Computed values

crystal & space group & functional & result \\
\hline
AlBP2 & P-4m2 & DFT (LDA) & calculated minimum direct band gap 0.587 eV \\
HfSc3N4 & Pm-3m & DFT-PBEsol & formation energy -2.1 eV per atom \\
Sn2Cu & P-3m1 & rVV10 & density of states within about 0.2 eV of the Fermi energy 0.445 states/eV per atom; average Fermi velocity 10.54 10⁵ m/s \\
Zr2HfN3 & I4/mmm & DFT-r2SCAN & ρ_0λ within the basal plane 7.242 10⁻¹⁶ Ω m²; ρλ figure of merit for c-axis transport 14.40 10⁻¹⁶ Ω m²; VRH Poisson's ratio 0.252; longitudinal wave velocity of the polycrystalline aggregate 7.140 km/s; polycrystalline shear wave velocity 4.112 km/s; Debye temperature from elastic wave velocities 595.3 K \\